Relaxed structures from a DFT study of the Sb vacancy at the Al core of the 30° Shockley partial in AlSb (F-43m)

They can include metastable forms and reference structures, such as a clean host or a free molecule. Learned potentials proposed many of the starting structures, and made any amorphous part.

The defect in the perfect supercell (Al288Sb287, net moment 1 μB), relaxed in r2SCAN:
575
Lattice="22.7057 -21.4071 0 22.7057 21.4071 0 0 0 17.4789" pbc="T T T"
Sb 17.658 -15.161 0
Sb 12.613 -11.597 0
Al 10.093 -7.132 -0.002
Sb 25.232 -4.461 0.002
Sb 40.374 -4.453 0.011
Sb 32.823 -4.401 0.012
Al 5.05 -3.563 -0.001
Al 27.756 -3.573 0.002
Al 35.374 -3.56 0.013
Sb 27.756 -0.899 0.005
Sb 35.327 -0.889 0.011
Sb 42.892 -0.889 0.003
Al 0.004 0.003 0
Al 22.708 0.001 0
Al 30.285 -0.03 -0.001
Al 37.851 0.002 0.007
Sb 30.281 2.651 0.003
Sb 37.845 2.677 0.005
Al 25.231 3.564 0.002
Al 32.8 3.558 0.005
Al 40.367 3.57 0.002
Sb 25.229 6.24 0
Sb 32.797 6.235 0.003
Al 27.754 7.127 0.003
Al 35.319 7.133 0.001
Sb 27.753 9.804 0.001
Al 22.702 10.704 -0.001
Al 30.275 10.701 0.001
Sb 22.705 13.38 0.002
Sb 30.276 13.378 0
Al 25.23 14.27 0.002
Sb 25.234 16.948 0.002
Al 20.191 17.843 0.006
Al 32.656 -7 0.317
Al 13.855 3.643 2.139
Sb 13.831 6.341 2.093
Sb 16.365 9.833 2.141
Al 11.358 10.694 2.091
Al 21.447 -17.835 2.183
Sb 21.445 -15.159 2.181
Sb 29.012 -15.157 2.172
Al 16.398 -14.268 2.185
Al 23.968 -14.268 2.178
Sb 16.397 -11.592 2.183
Sb 23.968 -11.592 2.178
Sb 31.535 -11.585 2.169
Al 11.352 -10.703 2.184
Al 18.919 -10.698 2.182
Al 26.493 -10.706 2.175
Sb 11.354 -8.026 2.183
Sb 18.923 -8.021 2.182
Sb 26.499 -8.029 2.18
Sb 34.105 -8.037 2.244
Al 13.877 -7.13 2.182
Al 21.448 -7.131 2.183
Al 29.022 -7.131 2.201
Al 36.627 -7.113 2.186
Sb 6.311 -4.458 2.183
Sb 13.877 -4.452 2.179
Sb 21.447 -4.455 2.183
Sb 29.018 -4.459 2.193
Sb 36.596 -4.445 2.213
Al 8.832 -3.56 2.18
Al 16.399 -3.555 2.179
Al 23.971 -3.567 2.188
Al 31.536 -3.563 2.235
Al 39.121 -3.559 2.198
Sb 1.264 -0.891 2.185
Sb 8.833 -0.881 2.177
Sb 16.397 -0.877 2.173
Sb 23.97 -0.892 2.187
Sb 31.544 -0.892 2.202
Sb 39.111 -0.885 2.194
Al 3.787 0.003 2.182
Al 11.354 0.02 2.173
Al 18.922 0.009 2.179
Al 26.495 -0.006 2.192
Al 34.069 -0.002 2.199
Al 41.634 0.005 2.189
Sb 3.786 2.68 2.179
Sb 11.351 2.7 2.165
Sb 18.919 2.685 2.174
Sb 26.493 2.67 2.189
Sb 34.062 2.673 2.193
Sb 41.63 2.68 2.187
Al 6.308 3.575 2.175
Al 21.445 3.57 2.182
Al 29.02 3.551 2.19
Al 36.584 3.568 2.191
Sb 21.442 6.246 2.178
Sb 29.016 6.229 2.188
Sb 36.581 6.244 2.188
Al 8.828 7.146 2.165
Al 23.967 7.133 2.185
Al 31.537 7.129 2.188
Al 16.378 7.16 2.16
Sb 23.966 9.809 2.183
Sb 31.536 9.807 2.186
Al 18.898 10.711 2.165
Al 26.491 10.696 2.187
Sb 18.911 13.385 2.18
Sb 26.492 13.375 2.187
Al 21.439 14.271 2.185
Al 29.015 14.272 2.185
Sb 21.448 16.947 2.19
Al 23.971 17.839 2.187
Al 15.13 0.032 4.347
Sb 15.12 2.716 4.327
Sb 10.089 6.254 4.349
Sb 17.646 6.258 4.344
Al 12.611 7.154 4.33
Sb 12.606 9.829 4.304
Al 15.134 10.707 4.346
Sb 22.707 -18.729 4.368
Al 25.229 -17.837 4.364
Sb 17.66 -15.16 4.37
Sb 25.227 -15.161 4.363
Al 20.182 -14.267 4.366
Al 27.751 -14.271 4.36
Sb 12.613 -11.595 4.37
Sb 20.182 -11.59 4.366
Sb 27.75 -11.595 4.36
Al 15.135 -10.699 4.368
Al 22.707 -10.701 4.364
Al 30.274 -10.709 4.36
Sb 15.139 -8.021 4.367
Sb 22.714 -8.024 4.366
Sb 30.281 -8.032 4.38
Al 10.092 -7.133 4.368
Al 17.662 -7.126 4.368
Al 25.239 -7.135 4.373
Al 32.795 -7.125 4.426
Sb 10.093 -4.455 4.365
Sb 25.235 -4.46 4.374
Sb 32.808 -4.455 4.409
Sb 40.373 -4.457 4.382
Sb 17.661 -4.448 4.366
Al 5.048 -3.567 4.369
Al 12.614 -3.557 4.362
Al 20.187 -3.561 4.37
Al 27.758 -3.572 4.387
Al 35.332 -3.561 4.397
Sb 5.047 -0.891 4.366
Sb 12.613 -0.878 4.357
Sb 20.184 -0.885 4.366
Sb 27.757 -0.898 4.38
Sb 35.326 -0.888 4.387
Sb 42.892 -0.89 4.374
Al 0.003 0.001 4.37
Al 7.569 0.005 4.363
Al 22.71 0 4.373
Al 30.28 -0.011 4.395
Al 37.85 0.003 4.38
Sb 7.568 2.681 4.36
Sb 22.707 2.676 4.369
Sb 30.28 2.664 4.382
Sb 37.845 2.678 4.376
Al 10.089 3.578 4.355
Al 17.652 3.583 4.354
Al 25.233 3.562 4.376
Al 32.801 3.562 4.38
Al 40.368 3.571 4.372
Sb 25.229 6.238 4.372
Sb 32.798 6.239 4.375
Al 20.173 7.141 4.357
Al 27.756 7.119 4.377
Al 35.319 7.136 4.373
Sb 20.169 9.817 4.351
Sb 27.753 9.799 4.373
Al 22.697 10.702 4.363
Al 30.274 10.699 4.372
Sb 15.141 13.383 4.38
Sb 22.703 13.379 4.37
Sb 30.275 13.377 4.37
Al 17.665 14.274 4.374
Al 25.228 14.268 4.37
Sb 25.231 16.945 4.372
Al 20.19 17.841 4.376
Sb 29.011 -15.163 6.544
Al 23.965 -14.271 6.548
Sb 23.966 -11.594 6.548
Sb 31.533 -11.597 6.542
Al 18.918 -10.697 6.55
Al 26.49 -10.706 6.548
Sb 13.875 -4.45 6.548
Al 16.395 -3.547 6.546
Sb 8.83 -0.889 6.548
Sb 16.389 -0.866 6.539
Al 11.351 0.008 6.545
Al 18.918 0.012 6.548
Sb 3.783 2.676 6.55
Sb 11.35 2.684 6.54
Sb 18.913 2.688 6.542
Al 6.306 3.569 6.545
Al 13.873 3.578 6.53
Al 21.439 3.573 6.55
Sb 21.436 6.249 6.546
Sb 13.872 6.25 6.516
Al 8.829 7.135 6.537
Al 16.395 7.141 6.537
Sb 16.396 9.816 6.532
Al 11.35 10.701 6.504
Al 18.92 10.705 6.544
Al 21.444 -17.838 6.553
Sb 21.442 -15.161 6.551
Al 16.397 -14.269 6.555
Sb 16.396 -11.592 6.552
Al 11.351 -10.704 6.556
Sb 11.354 -8.026 6.553
Sb 18.927 -8.02 6.552
Sb 26.497 -8.03 6.559
Sb 34.065 -8.033 6.601
Al 13.876 -7.128 6.551
Al 21.455 -7.131 6.555
Al 29.02 -7.141 6.572
Al 36.587 -7.136 6.567
Sb 6.309 -4.461 6.553
Sb 21.451 -4.455 6.555
Sb 29.021 -4.467 6.571
Sb 36.588 -4.461 6.577
Al 8.831 -3.566 6.551
Al 23.978 -3.57 6.565
Al 31.544 -3.58 6.606
Al 39.11 -3.568 6.567
Sb 1.263 -0.893 6.555
Sb 23.974 -0.894 6.56
Sb 31.545 -0.906 6.582
Sb 39.107 -0.892 6.564
Al 3.785 0 6.552
Al 26.5 -0.01 6.57
Al 34.065 -0.006 6.576
Al 41.63 0.001 6.56
Sb 26.495 2.666 6.563
Sb 34.061 2.67 6.566
Sb 41.627 2.677 6.557
Al 29.024 3.539 6.579
Al 36.583 3.567 6.562
Sb 29.018 6.221 6.566
Sb 36.581 6.243 6.558
Al 23.962 7.134 6.553
Al 31.536 7.127 6.562
Sb 23.961 9.81 6.551
Sb 31.535 9.805 6.557
Al 26.487 10.697 6.554
Sb 18.923 13.38 6.559
Sb 26.489 13.374 6.556
Al 21.446 14.271 6.557
Al 29.012 14.269 6.555
Sb 21.447 16.947 6.561
Al 23.97 17.838 6.557
Sb 22.704 -18.732 8.738
Al 25.227 -17.84 8.735
Sb 17.657 -15.164 8.739
Sb 25.224 -15.165 8.732
Al 20.179 -14.27 8.736
Al 27.747 -14.274 8.729
Sb 12.612 -11.598 8.74
Sb 20.177 -11.592 8.734
Sb 27.75 -11.599 8.73
Al 15.134 -10.7 8.738
Al 22.699 -10.702 8.731
Al 30.277 -10.716 8.737
Sb 15.138 -8.023 8.736
Sb 22.718 -8.025 8.741
Al 10.091 -7.133 8.738
Al 17.66 -7.125 8.734
Sb 10.092 -4.456 8.736
Sb 17.657 -4.446 8.732
Al 5.047 -3.569 8.739
Al 12.614 -3.559 8.734
Al 20.183 -3.561 8.737
Sb 5.046 -0.893 8.736
Sb 12.613 -0.881 8.732
Sb 20.18 -0.884 8.734
Sb 42.889 -0.894 8.744
Al 0 -0.001 8.741
Al 7.568 0.001 8.733
Al 15.132 0.021 8.732
Al 22.706 0.002 8.74
Sb 7.567 2.676 8.73
Sb 15.127 2.7 8.729
Sb 22.703 2.678 8.736
Sb 37.842 2.671 8.746
Al 10.088 3.573 8.726
Al 17.654 3.579 8.73
Al 25.228 3.563 8.743
Al 40.364 3.567 8.742
Sb 10.087 6.247 8.723
Sb 25.226 6.24 8.739
Sb 32.797 6.231 8.746
Sb 17.651 6.254 8.729
Al 12.613 7.13 8.706
Al 20.177 7.14 8.734
Al 27.752 7.126 8.744
Al 35.318 7.131 8.744
Sb 12.621 9.796 8.671
Sb 20.177 9.816 8.734
Sb 27.75 9.804 8.74
Al 15.137 10.702 8.719
Al 22.702 10.702 8.738
Al 30.272 10.7 8.741
Sb 15.139 13.376 8.748
Sb 22.701 13.379 8.746
Sb 30.275 13.377 8.74
Al 17.66 14.269 8.745
Al 25.226 14.267 8.742
Sb 25.23 16.944 8.742
Al 20.183 17.837 8.746
Sb 30.282 -8.041 8.753
Al 32.804 -7.155 8.812
Al 25.248 -7.14 8.754
Sb 25.244 -4.465 8.751
Sb 32.811 -4.486 8.788
Sb 40.366 -4.462 8.751
Al 27.774 -3.584 8.768
Al 35.33 -3.582 8.77
Sb 27.764 -0.909 8.758
Sb 35.323 -0.905 8.758
Al 30.302 -0.063 8.797
Al 37.843 -0.005 8.75
Sb 30.288 2.627 8.767
Al 32.799 3.553 8.755
Al 21.441 -17.841 10.923
Sb 21.439 -15.165 10.921
Sb 29.01 -15.164 10.912
Al 16.394 -14.274 10.925
Al 23.962 -14.274 10.917
Sb 16.394 -11.596 10.922
Sb 23.954 -11.597 10.913
Sb 31.539 -11.59 10.921
Al 11.351 -10.704 10.924
Al 18.916 -10.7 10.92
Al 26.475 -10.709 10.908
Sb 11.354 -8.026 10.923
Sb 18.921 -8.022 10.919
Sb 26.52 -8.035 10.939
Al 36.58 -7.16 10.941
Al 13.876 -7.13 10.921
Al 21.446 -7.133 10.921
Sb 6.31 -4.459 10.924
Sb 13.876 -4.452 10.919
Sb 21.445 -4.457 10.922
Al 8.831 -3.562 10.921
Al 16.397 -3.555 10.919
Al 23.97 -3.569 10.928
Al 39.097 -3.577 10.937
Sb 1.262 -0.894 10.925
Sb 8.831 -0.886 10.919
Sb 16.394 -0.876 10.917
Sb 23.968 -0.893 10.926
Sb 39.103 -0.901 10.933
Al 3.784 -0.001 10.921
Al 11.353 0.013 10.917
Al 18.919 0.009 10.919
Al 26.494 -0.008 10.934
Al 34.058 -0.031 10.949
Al 41.625 -0.004 10.93
Sb 3.783 2.675 10.919
Sb 11.351 2.69 10.914
Sb 18.917 2.685 10.917
Sb 26.492 2.669 10.928
Sb 34.057 2.65 10.937
Sb 41.624 2.672 10.927
Al 6.306 3.569 10.914
Al 13.867 3.603 10.918
Al 21.442 3.571 10.921
Al 29.018 3.551 10.934
Al 36.577 3.555 10.932
Sb 21.441 6.247 10.919
Sb 29.015 6.23 10.928
Sb 36.578 6.234 10.928
Sb 13.857 6.285 10.92
Al 8.824 7.147 10.905
Al 16.39 7.15 10.914
Al 23.965 7.134 10.924
Al 31.535 7.129 10.929
Sb 16.391 9.823 10.913
Sb 23.965 9.81 10.924
Sb 31.535 9.807 10.926
Al 11.378 10.682 10.855
Al 18.915 10.708 10.919
Al 26.489 10.699 10.926
Sb 18.907 13.383 10.939
Sb 26.491 13.376 10.926
Al 21.434 14.27 10.932
Al 29.014 14.271 10.925
Sb 21.444 16.946 10.93
Al 23.968 17.837 10.927
Sb 34.069 -8.069 11.001
Al 29.061 -7.159 10.962
Sb 29.042 -4.488 10.954
Sb 36.58 -4.48 10.954
Sb 31.567 -1.011 10.984
Al 31.611 -3.729 11.061
Sb 22.702 -18.735 13.108
Al 25.224 -17.845 13.104
Sb 17.654 -15.17 13.109
Sb 25.218 -15.171 13.102
Al 20.176 -14.273 13.105
Al 27.74 -14.284 13.096
Sb 12.612 -11.598 13.109
Sb 20.176 -11.595 13.104
Sb 27.712 -11.617 13.088
Al 15.134 -10.701 13.107
Al 22.7 -10.704 13.102
Al 30.219 -10.723 13.099
Sb 30.355 -8.064 13.137
Sb 15.137 -8.024 13.106
Sb 22.708 -8.028 13.106
Al 10.092 -7.133 13.108
Al 17.66 -7.128 13.105
Al 25.234 -7.141 13.107
Sb 10.093 -4.455 13.106
Sb 17.659 -4.451 13.104
Sb 25.232 -4.464 13.112
Sb 40.364 -4.462 13.12
Al 5.048 -3.565 13.108
Al 12.615 -3.558 13.104
Al 20.183 -3.563 13.106
Al 27.758 -3.58 13.117
Sb 5.049 -0.888 13.106
Sb 12.614 -0.88 13.102
Sb 20.181 -0.886 13.105
Sb 27.758 -0.904 13.117
Sb 35.312 -0.945 13.125
Sb 42.888 -0.895 13.114
Al 7.57 0.01 13.104
Al 15.133 0.022 13.102
Al 22.706 0.001 13.109
Al 30.29 -0.031 13.12
Al 37.831 -0.027 13.119
Sb 30.281 2.649 13.117
Sb 7.57 2.687 13.101
Sb 15.129 2.702 13.101
Sb 22.705 2.677 13.107
Sb 37.836 2.655 13.115
Al 10.091 3.588 13.098
Al 17.656 3.582 13.102
Al 25.23 3.564 13.111
Al 32.798 3.556 13.116
Al 40.358 3.559 13.111
Sb 25.228 6.24 13.109
Sb 32.797 6.234 13.113
Sb 10.087 6.265 13.091
Sb 17.654 6.257 13.099
Al 20.179 7.141 13.104
Al 27.753 7.127 13.112
Al 35.318 7.132 13.111
Al 12.591 7.204 13.108
Sb 20.177 9.817 13.105
Sb 27.752 9.805 13.111
Sb 12.579 9.893 13.095
Al 15.118 10.724 13.089
Al 22.702 10.703 13.109
Al 30.274 10.701 13.111
Sb 22.705 13.38 13.113
Sb 30.276 13.378 13.11
Al 17.632 14.272 13.129
Al 25.229 14.27 13.111
Sb 25.232 16.947 13.111
Al 20.182 17.836 13.116
Al 22.705 21.404 13.11
Sb 32.88 -4.81 13.24
Al 35.291 -3.633 13.15
Sb 15.096 13.392 13.154
Al 33.047 -7.688 13.501
Al 33.891 -10.094 14.959
Sb 31.572 -11.524 15.247
Al 21.442 -17.84 15.292
Sb 21.439 -15.164 15.29
Sb 29.029 -15.133 15.279
Al 16.395 -14.272 15.293
Al 23.962 -14.273 15.287
Sb 16.395 -11.595 15.292
Sb 23.958 -11.596 15.288
Al 11.352 -10.704 15.294
Al 18.918 -10.7 15.29
Al 26.482 -10.71 15.28
Sb 11.354 -8.026 15.293
Sb 18.922 -8.023 15.29
Sb 26.496 -8.034 15.292
Al 36.393 -7.189 15.312
Al 13.876 -7.13 15.291
Al 21.447 -7.133 15.29
Al 29.019 -7.143 15.251
Sb 6.31 -4.458 15.293
Sb 13.876 -4.453 15.289
Sb 21.445 -4.457 15.292
Sb 29.021 -4.471 15.302
Sb 36.587 -4.501 15.314
Al 8.832 -3.561 15.291
Al 16.397 -3.555 15.289
Al 23.969 -3.568 15.295
Al 31.562 -3.631 15.252
Al 39.104 -3.582 15.308
Sb 1.267 -0.888 15.294
Sb 8.832 -0.883 15.288
Sb 16.395 -0.877 15.286
Sb 23.969 -0.893 15.294
Sb 31.552 -0.943 15.297
Sb 39.102 -0.903 15.303
Al 3.79 0.009 15.291
Al 11.353 0.016 15.286
Al 18.921 0.009 15.289
Al 26.493 -0.006 15.297
Al 34.063 -0.017 15.297
Al 41.625 -0.004 15.298
Sb 3.793 2.687 15.288
Sb 11.351 2.695 15.281
Sb 18.919 2.685 15.286
Sb 26.492 2.669 15.297
Sb 34.059 2.661 15.3
Sb 41.624 2.673 15.296
Al 6.316 3.593 15.284
Al 13.865 3.609 15.283
Al 21.444 3.572 15.291
Al 29.019 3.551 15.299
Al 36.58 3.56 15.297
Sb 21.442 6.247 15.289
Sb 29.016 6.23 15.297
Sb 36.579 6.238 15.296
Sb 13.861 6.293 15.275
Al 23.966 7.134 15.294
Al 31.536 7.129 15.297
Al 8.848 7.195 15.27
Al 16.391 7.163 15.279
Sb 16.379 9.835 15.281
Sb 23.966 9.811 15.293
Sb 31.536 9.807 15.295
Al 18.907 10.708 15.288
Al 26.49 10.699 15.295
Sb 18.917 13.384 15.298
Sb 26.492 13.377 15.296
Al 21.442 14.273 15.297
Al 29.014 14.272 15.294
Sb 21.449 16.949 15.299
Al 23.972 17.841 15.296
Sb 12.48 10.068 17.221
Al 30.287 -10.736 17.444
Al 12.563 7.329 17.378
Al 15.07 10.738 17.444
Sb 22.708 -18.728 17.476
Al 25.231 -17.835 17.472
Sb 25.23 -15.159 17.47
Al 20.181 -14.268 17.476
Al 27.753 -14.267 17.464
Sb 20.179 -11.592 17.476
Sb 27.752 -11.59 17.464
Al 15.135 -10.701 17.477
Al 22.702 -10.702 17.474
Sb 15.138 -8.024 17.476
Sb 22.709 -8.025 17.476
Sb 30.262 -8.05 17.453
Al 17.66 -7.129 17.475
Al 25.234 -7.136 17.474
Sb 10.094 -4.455 17.475
Sb 17.66 -4.451 17.474
Al 12.615 -3.558 17.474
Al 20.184 -3.562 17.476
Sb 5.052 -0.885 17.476
Sb 12.614 -0.88 17.47
Sb 20.183 -0.886 17.474
Al 7.573 0.016 17.471
Al 15.133 0.023 17.469
Sb 7.576 2.696 17.467
Sb 15.13 2.703 17.461
Sb 22.706 2.677 17.476
Al 10.096 3.605 17.461
Al 17.657 3.584 17.468
Sb 10.094 6.289 17.451
Sb 17.652 6.259 17.464
Al 20.178 7.141 17.473
Sb 20.177 9.816 17.47
Sb 15.113 13.406 17.452
Al 17.646 14.283 17.473
